Computed values

CdSn5Se6 (C2/m), (010) surface, 6.3 Å film / PET-OMat-S (machine-learned potential) / surface energy 0.42 J/m²
hafnium chromium silicide Hf2CrSi2 (P4/mbm), (100) face, t_film = 6.4 Å / HSE06 (remark: doubtful: it includes the strain energy of another functional's geometry) / surface energy 1.83 J/m²
ZrAu intermetallic (P4/nmm), (101) face, t_film = 12.2 Å / PBEsol / surface energy 2.07 J/m²
Pd3Ni (P63/mmc), (0001) surface, 6.6 Å film / PET-OMat-S (machine-learned potential) / surface energy 1.33 J/m²
Cu3Sn intermetallic (Pm-3m), (111) face, t_film = 6.6 Å / SevenNet-l3i5 (machine-learned potential) / surface energy 0.73 J/m²
WCo2Ni intermetallic (I-4m2), (100) face, t_film = 7.1 Å / LDA (remark: doubtful: it includes the strain energy of another functional's geometry) / surface energy 3.60 J/m²
SrPtZn intermetallic (P-6m2), (11-20) face, t_film = 6.5 Å / r2SCAN+rVV10 / surface energy 1.11 J/m²
CrB-type manganese monoboride(001) surface, t_film = 17.6 Å / HSE06 (remark: doubtful: it includes the strain energy of another functional's geometry) / surface energy 2.50 J/m²
SrAuAg2 intermetallic (R3m), (11-20) face, t_film = 4.7 Å / MS0 (remark: doubtful: it includes the strain energy of another functional's geometry) / surface energy 0.76 J/m²
TiAg2Cu3Al4 intermetallic (Cm), (010) face, t_film = 8.3 Å / optPBE-vdW (remark: doubtful: it includes the strain energy of another functional's geometry) / surface energy 1.04 J/m²
La2ScAg intermetallic (P4mm), (110) face, t_film = 15.1 Å / r2SCAN+SOC (remark: doubtful: it includes the strain energy of another functional's geometry) / surface energy 0.80 J/m²
hafnium iridium germanide HfIrGe (Pnma), (100) face, t_film = 12.9 Å / HSE06 (remark: doubtful: it includes the strain energy of another functional's geometry) / surface energy 2.08 J/m²